Calculated properties

Formula & Space group & Method & Shear elastic modulus [GPa] & E-modulus [GPa] \\
\hline
yttrium trichloride & C2/m & r²SCAN+rVV10 & 6 & 16 \\